Calculated properties

At the r2SCAN+rVV10 level, rhombohedral Al2O3 (0001) on cubic CaO (100) shows an interface separation energy of 1.85 J/m², a minimum distance across the interface d_min of 1.78 Å and an interface dipole barrier of 0.121 eV.

At the DFT (r2SCAN) level, Hf on ZnTe(110) shows an interface energy of 0.437 J/m².

According to r2SCAN+rVV10, cubic Xe (111) on α-ThSiO4 (100) has an interface separation energy of 0.248 J/m², a minimum distance across the interface d_min of 3.43 Å and an interface dipole barrier of -0.233 eV.

According to r2SCAN+rVV10, tetragonal Hf3Si2 (111) on hexagonal AlN (10-10) (remark: this method failed a lab check: work of separation) has an interface separation energy of 2.80 J/m².

According to r2SCAN+rVV10 with HSE06 band edges, hexagonal Sc2O2S (0001) with a cubic SrF2 (111) overlayer has a valence band offset (SrF2 relative to Sc2O2S) of -4.40 eV and a conduction band offset (SrF2 relative to Sc2O2S) of 1.43 eV.

At the r2SCAN+rVV10 with HSE06 band edges level, Fm-3m NbC(100) on Fm-3m KCl(100) (remark: this method failed a lab check: a barrier's change between two metals on one substrate) shows an electron Schottky barrier of 1.69 eV and a hole Schottky barrier of 4.90 eV.

At the HSE06+SOC level, the InSb0.1875As0.8125/In0.25Al0.75As0.3125Sb0.6875 heterojunction grown on In0.75Al0.25As(001) shows a conduction band offset (In0.25Al0.75As0.3125Sb0.6875 relative to InSb0.1875As0.8125) of 1.21 eV, a valence band offset (InSb0.1875As0.8125 relative to In0.25Al0.75As0.3125Sb0.6875) of 0.0391 eV, a computed band gap E_g of InSb0.1875As0.8125 of 0.111 eV and a computed band gap E_g of In0.25Al0.75As0.3125Sb0.6875 of 1.36 eV.

According to r2SCAN+rVV10, cubic K2SiF6 (111) on rhombohedral CaPtF6 (01-12) has an interface separation energy of 0.325 J/m², a minimum distance across the interface d_min of 2.40 Å and an interface dipole barrier of -0.829 eV.

According to DFT (r2SCAN), Mg2Pd8P [P4/mmm] has a net magnetization of 0.00 μB per atom.

At the r2SCAN+rVV10 level, fcc Pt (111) on rhombohedral ZnTiO3 (10-14) (remark: this method failed a lab check: work of separation) shows an interface separation energy of 1.28 J/m².

According to r2SCAN+rVV10, tetragonal LaOF (100) on cubic SrTiO3 (100), lattice match 2 has an interface separation energy of 2.04 J/m², a minimum distance across the interface d_min of 1.85 Å and an interface dipole barrier of -1.41 eV.

According to r2SCAN+rVV10, hcp Lu (10-10) on cubic LaAlO3 (100) (remark: this method failed a lab check: work of separation) has an interface separation energy of 2.04 J/m².

According to r2SCAN+rVV10 with HSE06 band edges, cubic ScNiBi (110) with an orthorhombic SiSe2 (010) overlayer has a valence band offset (SiSe2 relative to ScNiBi) of -1.59 eV and a conduction band offset (SiSe2 relative to ScNiBi) of 0.866 eV.

At the r2SCAN+rVV10 level, body-centered tetragonal In (110) on rock-salt NaI (100) (remark: this method failed a lab check: work of separation) shows an interface separation energy of 0.242 J/m².

According to HSE06+SOC, the Ga0.3125In0.6875As/AlSb0.375As0.625 heterojunction grown on In0.75Al0.25As(001) has a conduction band offset (AlSb0.375As0.625 relative to Ga0.3125In0.6875As) of 0.946 eV, a valence band offset (Ga0.3125In0.6875As relative to AlSb0.375As0.625) of 0.0541 eV, a computed band gap E_g of Ga0.3125In0.6875As of 0.405 eV and a computed band gap E_g of AlSb0.375As0.625 of 1.41 eV.

According to r2SCAN+rVV10 with HSE06 band edges, tetragonal WO3 (001) with a CsCl-type TlCl (100) overlayer has a valence band offset (TlCl relative to WO3) of 1.99 eV and a conduction band offset (TlCl relative to WO3) of 2.60 eV.

At the r2SCAN+rVV10 level, P42/mnm RuO2(100) on P42/mnm TaO2(100) shows an interface separation energy of 3.08 J/m², a minimum distance across the interface d_min of 1.80 Å and a V_CPD of 1.26 eV.

According to r2SCAN+rVV10, Fm-3m Al(110) on I41/amd HfSiO4(101), fit 2 (remark: this method failed a lab check: work of separation) has an interface separation energy of 1.30 J/m².

At the r2SCAN+rVV10 with HSE06 band edges level, wurtzite-derived Zn2PN3 (100) with a tetragonal SnO2 (100) overlayer shows a valence band offset (SnO2 relative to Zn2PN3) of -2.32 eV and a conduction band offset (SnO2 relative to Zn2PN3) of -3.68 eV.

At the r2SCAN+rVV10 with HSE06 band edges level, a cubic ScSe (100) contact on antifluorite Na2O (111) (remark: this method failed a lab check: a barrier's change between two metals on one substrate) shows an electron Schottky barrier of 1.09 eV and a hole Schottky barrier of 2.50 eV.

At the r2SCAN+rVV10 with HSE06 band edges level, perovskite YScO3 (100) with a cubic GaP (110) overlayer shows a valence band offset (GaP relative to YScO3) of 2.67 eV and a conduction band offset (GaP relative to YScO3) of -1.42 eV.

At the r2SCAN with HSE06 band edges level, TaN on CdSe(10-10) (remark: this method failed a lab check: a barrier's change between two contacts on one III–V crystal; this method failed a lab check: a barrier's change between two nitrides or other such compounds on Si or Ge) shows an electron Schottky barrier of -0.155 eV and a hole Schottky barrier of 1.57 eV.

According to r2SCAN+rVV10 with HSE06 band edges, cubic PbTiO3 (100) with an orthorhombic SrHfO3 (010) overlayer has a valence band offset (SrHfO3 relative to PbTiO3) of -1.03 eV and a conduction band offset (SrHfO3 relative to PbTiO3) of 2.01 eV.

At the r2SCAN+rVV10 level, cubic PbTe (100) on trigonal Te (10-10) shows an interface separation energy of 0.367 J/m², a minimum distance across the interface d_min of 3.36 Å and an interface dipole barrier of -0.0274 eV.

At the r2SCAN+rVV10 level, cubic TaN (100) on cubic C (111) shows a minimum distance across the interface d_min of 1.49 Å.

According to r2SCAN+rVV10 with HSE06 band edges, P6222 TaGe2(10-10) on P21/c HfO2(10-1) (remark: this method failed a lab check: a barrier's change between two metals on one substrate) has an electron Schottky barrier of 1.58 eV and a hole Schottky barrier of 4.08 eV.

At the HSE06 with r2SCAN's spin-orbit shift level, the PtTeS/W0.5Mo0.5Se2 vdW heterojunction (remark: unreliable, as it has next to no gap) shows a computed band gap E_g of W0.5Mo0.5Se2 of 1.76 eV and a computed band gap E_g of PtTeS of 1.23 eV.

At the r2SCAN+rVV10 level, Pb(111) on HfC(110) (rock salt structure) shows a vertical distance across the interface of 2.22 Å.

According to DFT (r2SCAN), cubic KTO has a net magnetization of 0.00 μB per atom.

According to r2SCAN+rVV10 with HSE06 band edges, cubic Y2O3 (110) with an orthorhombic YAlO3 (100) overlayer, lattice match 2 has a valence band offset (YAlO3 relative to Y2O3) of -0.555 eV and a conduction band offset (YAlO3 relative to Y2O3) of 1.12 eV.

According to HSE06+SOC, the Cd0.875Zn0.125Se/ZnTe0.5Se0.5 heterojunction grown on Zn0.25Cd0.75Se(001) has a conduction band offset (ZnTe0.5Se0.5 relative to Cd0.875Zn0.125Se) of 0.913 eV, a valence band offset (Cd0.875Zn0.125Se relative to ZnTe0.5Se0.5) of -0.515 eV, a computed band gap E_g of Cd0.875Zn0.125Se of 1.44 eV and a computed band gap E_g of ZnTe0.5Se0.5 of 1.83 eV.

At the HSE06+SOC level, the Ga0.3125Al0.6875N/Ga0.0625Al0.9375N heterojunction grown on Al0.5Ga0.5N(10−10) (remark: this method failed a lab check: barrier for holes) shows a valence band offset (Ga0.3125Al0.6875N relative to Ga0.0625Al0.9375N) of 0.285 eV.